When the gas-phase dissociation B(CH2tBu)Cl2⁺ → B(CH2tBu)Cl + Cl⁺ is calculated with ωB97M-V//ωB97X-D3(BJ) (remark: not checked against measurements), the dissociation energy at 0 K is 8.33 eV.

When the gas-phase dissociation Ta(NEt)F3⁺ → TaF3⁺ + NEt is calculated with ωB97M-V//ωB97X-D3(BJ) (remark: not checked against measurements), the dissociation energy at 0 K is 4.65 eV.

When the gas-phase reaction GeFI⁻ → GeF⁻ + I is calculated with ωB97M-V//ωB97X-D3(BJ) (remark: not checked against measurements), the dissociation energy at 0 K is 3.27 eV.

We ran ωB97M-V//ωB97X-D3(BJ) on the gas-phase dissociation GaF3(NCMe)⁻ → GaF3⁻ + MeCN (NCMe: acetonitrile) (remark: not checked against measurements) and found that its dissociation energy at 0 K is 0.40 eV.

We ran ωB97M-V//ωB97X-D3(BJ) on the gas-phase dissociation AlMe2I⁻ → AlMe2⁻ + I (remark: not checked against measurements) and found that its dissociation energy at 0 K is 3.33 eV.

When the gas-phase reaction CaH2⁻ → CaH⁻ + H is calculated with ωB97M-V//ωB97X-D3(BJ) (remark: not checked against measurements), the dissociation energy at 0 K is 2.28 eV.

We ran ωB97M-V//ωB97X-D3(BJ) on Cl⁻ formation from gas-phase BCl2⁻ by neutral loss of BCl (remark: not checked against measurements) and found that its dissociation energy at 0 K is 1.22 eV.

When the gas-phase dissociation SnCl3(NHtBu)⁺ → SnCl3 + NHtBu⁺ (rearranged) is calculated with ωB97M-V//ωB97X-D3(BJ) (remark: not checked against measurements; the ion is at best metastable), the dissociation energy at 0 K is -0.83 eV.

We ran ωB97M-V//ωB97X-D3(BJ) on the gas-phase dissociation ReO3(NH2)⁻ → ReO3 + NH2⁻ (remark: not checked against measurements) and found that its dissociation energy at 0 K is 4.80 eV.

We ran ωB97M-V//ωB97X-D3(BJ) on the gas-phase dissociation ZnMe(NiPr2)⁻ → ZnMe + NiPr2⁻ (remark: not checked against measurements; the ion is at best metastable) and found that its dissociation energy at 0 K is 1.94 eV.

When the reaction GeCl3(OSiH3)⁺(g) → GeCl2(OSiH3)⁺(g) + Cl(g) is calculated with ωB97M-V//ωB97X-D3(BJ) (remark: not checked against measurements; the ion is at best metastable), the dissociation energy at 0 K is 1.46 eV.

When the gas-phase dissociation InHEt2⁻ → InEt2⁻ + H is calculated with ωB97M-V//ωB97X-D3(BJ) (remark: not checked against measurements), the dissociation energy at 0 K is 2.10 eV.